First-principles data

Formula, Symmetry, System, Method, Remark, Average electron effective mass [mₑ], experiment
Cd₃MnTe₄, Pmm2, "+4.5% equibiaxial strain in (001), other strain components zero", r2SCAN, -, 0.12, -
BaSrZrTiO6, Pmm2, -1.5% uniaxial strain along [001], PBE, -, 0.65, -
Ba₂ZrTiO₆, P4/mmm, under an applied pressure of 16 GPa, r2SCAN, -, 0.60, -
HfSiO4, C2, -, r2SCAN, -, 0.65, -
RbCl, Fm-3m, on the lattice of KCl, LDA, -, 0.36, "unstrained RbCl (Fm-3m): electron mass 1.038 m_e (polaron mass, low temperature, cyclotron resonance)"
Hf2PbSiO8, I-4m2, -, mBJ, -, 0.85, -
Cu2GaAlO4, P-3m1, -, r²SCAN+D4, -, 0.56, -
8H-ZnS, -, -, RPBE+D3, -, 0.18, ZnS (hexagonal (C6v)): electron mass 0.28 m_e (single crystal)
orthorhombic MgSiN₂, -, +3% [100] uniaxial strain, PBEsol, -, 0.35, -
Cd3Zn3STe5, Cm, -1% biaxial strain in the (001) plane, GLLB-SC, -, 0.12, -
Zn₃S₂Se, P3m1, under an applied pressure of 6 GPa, PW91, -, 0.16, -
Pb₃ZrSn₂O₉, Pmm2, "+1% equibiaxial strain in (001), other strain components zero", PBEsol, -, 0.38, -
Hf₃ZrSe₈, C2/m, "+2% equibiaxial strain in (100), other strain components zero", r²SCAN+rVV10, doubtful, 0.56, -
LaScO₃, P3m1, under an applied pressure of 8 GPa, rSCAN, -, 1.01, -
MgCdZn2O4, Pm, -, PBE+D3, -, 0.17, -
Zn4GeSiO8, I-4, -, PBEsol, -, 0.29, -